BaPb14Ti16SnO48 in P4mm was studied in a switching path (energies and Berry phases in r²SCAN), where its ideal switching field equals 5.0 MV/cm.